DFT results

DFT (r2SCAN) predicts that tetragonal MgRhIn in P4_2/mmc has a mean Bader basin volume V_Bader of Mg of 7.0 Å^3, a mean Bader basin volume V_Bader of Rh of 27.2 Å^3 and a mean Bader basin volume V_Bader of In of 26.5 Å^3. r2SCAN+rVV10 gives triclinic C16H22Br6F2N2Sn in P-1 a mean Bader basin volume V_Bader of N of 10.0 Å^3, a mean Bader basin volume V_Bader of H of 5.8 Å^3, a mean Bader basin volume V_Bader of Sn of 14.5 Å^3, a mean Bader basin volume V_Bader of C of 10.0 Å^3, a mean Bader basin volume V_Bader of Br of 38.4 Å^3 and a mean Bader basin volume V_Bader of F of 16.3 Å^3. DFT (r2SCAN) gives triclinic ordered Mg2In2.5Ga0.5 in P-1 a mean Bader basin volume V_Bader of Mg of 8.2 Å^3, a mean Bader basin volume V_Bader of In of 32.9 Å^3 and a mean Bader basin volume V_Bader of Ga of 28.5 Å^3. DFT (r2SCAN) predicts that tetragonal Mg8Rh in I4/mmm has a mean Bader basin volume V_Bader of Mg of 13.2 Å^3 and a mean Bader basin volume V_Bader of Rh of 62.7 Å^3. DFT (r2SCAN) gives monoclinic Fe7Sn8 in P2/m a mean Bader basin volume V_Bader of Fe of 13.7 Å^3 and a mean Bader basin volume V_Bader of Sn of 22.6 Å^3. r2SCAN+rVV10 predicts that trigonal NaMgInCl6 in P-31c has a mean Bader basin volume V_Bader of Na of 9.4 Å^3, a mean Bader basin volume V_Bader of Mg of 5.5 Å^3, a mean Bader basin volume V_Bader of In of 13.4 Å^3 and a mean Bader basin volume V_Bader of Cl of 31.2 Å^3. DFT (r2SCAN) gives Ca3Pd8Zn in R3m a mean Bader basin volume V_Bader of Ca of 13.3 Å^3, a mean Bader basin volume V_Bader of Pd of 20.1 Å^3 and a mean Bader basin volume V_Bader of Zn of 17.3 Å^3. DFT (r2SCAN) predicts that tetragonal La2CdSi2 in P4/mbm has a mean Bader basin volume V_Bader of La of 23.8 Å^3, a mean Bader basin volume V_Bader of Cd of 27.6 Å^3 and a mean Bader basin volume V_Bader of Si of 25.8 Å^3. DFT (r2SCAN) gives orthorhombic ZrTi2Sb3 in Pmc2_1 a mean Bader basin volume V_Bader of Zr of 16.5 Å^3, a mean Bader basin volume V_Bader of Ti of 12.8 Å^3 and a mean Bader basin volume V_Bader of Sb of 31.4 Å^3. DFT (r2SCAN) gives hexagonal TiCo6Si6 in P6/mmm a mean Bader basin volume V_Bader of Ti of 9.7 Å^3, a mean Bader basin volume V_Bader of Co of 11.1 Å^3 and a mean Bader basin volume V_Bader of Si of 12.0 Å^3. DFT (r2SCAN) predicts that MgPdGa4 in Cmcm has a mean Bader basin volume V_Bader of Mg of 6.9 Å^3, a mean Bader basin volume V_Bader of Pd of 22.1 Å^3 and a mean Bader basin volume V_Bader of Ga of 18.9 Å^3. DFT (r2SCAN) gives orthorhombic NiRuZnGe in Pmmm a mean Bader basin volume V_Bader of Ni of 11.8 Å^3, a mean Bader basin volume V_Bader of Ru of 15.6 Å^3, a mean Bader basin volume V_Bader of Zn of 10.4 Å^3 and a mean Bader basin volume V_Bader of Ge of 13.0 Å^3.